DFT results

Q: What does hybrid DFT (HSE06) give for 2H-SiC in P63mc?
A: The calculated minimum vertical gap between the valence and conduction bands is 5.06 eV.
When SiC (cubic, F-43m) is measured, the smallest direct gap is 6.0 eV (300 K).

Task: estimate the DFT (r2SCAN) result for HgSe<sub>4</sub>SnTl<sub>2</sub> in I-42m.
Answer: K<sub>0</sub> 27 GPa